- yttrium hexaboride (YB6) (space group Pm-3m): r²SCAN+rVV10 average DOS within approximately ±0.4 eV of the Fermi level 0.120 states/eV per atom
- Al2NbRhRu2 (space group P4mm), Co_Ru defect (14-fold site), 1/8 substitution: r²SCAN average DOS within approximately ±0.4 eV of the Fermi level 0.502 states/eV per atom
- Nb6CP2 (space group C2/m), V substituting for Nb (14-fold site), 1 in 18: LDA average DOS within approximately ±0.4 eV of the Fermi level 0.492 states/eV per atom
- HfCu2Si2 (space group I4/mmm), Zn substituting for Si, 1 in 10: PBEsol average DOS within approximately ±0.4 eV of the Fermi level 0.208 states/eV per atom